Computed values

PbGe2Te3 in Cm, -2% biaxial strain in the (001) plane by LDA → strain energy Es 3.865 meV per atom, mean in-plane stress (negative in compression) -1.171 GPa
Mn6Bi3Se2S in C2/m by PBEsol (remark: not the ground state) → cell volume per atom 18.6 Å³ per atom
InGa2Sb3 in Imm2 by r²SCAN → cell volume per atom 30.8 Å³ per atom
Ge7STe6 in R-3m, on the lattice of Sn7STe6 by r²SCAN (remark: without LO-TO splitting) → highest phonon wavenumber at q = 0 (without LO–TO splitting) 154 cm^-1
YNi2Si2 in I4/mmm by PBEsol → lowest zone-center optical phonon frequency (negative if imaginary) 140.6 cm^-1
A15 Ti3Ir, +3.6% biaxial strain in the (001) plane, other dimensions held by SevenNet-l3i5 (machine-learned potential) → lowest zone-center optical phonon frequency (negative if imaginary) 42.55 cm^-1
HfAu in P4/mmm by HSE06 → electronic DOS in a window of about ±0.2 eV centered on the Fermi energy 0.776 states/eV per atom, ⟨vF⟩ 6.449 10⁵ m/s
TlNbO3 in P4mm by SevenNet-0 (machine-learned potential) → enthalpy of formation -2.07 eV atom⁻¹
Mg2ScSn in P4/mmm, at 2 GPa by BEEF-vdW → lowest zone-center optical phonon frequency (negative if imaginary) 147.1 cm^-1
V2WRu in Fm-3m, at 3 GPa by SG4 → computed VBM–CBM gap 0.00 eV
Ga3AlP3Sb in R3m, on the lattice of Ga3AlP3As by N12 (remark: doubtful: the gap is so narrow that the bands may be crossed or inverted) → computed minimum direct band gap 0.124 eV
KAgTe in P63/mmc by r²SCAN (remark: without LO-TO splitting) → highest phonon wavenumber at q = 0 (without LO–TO splitting) 142 cm^-1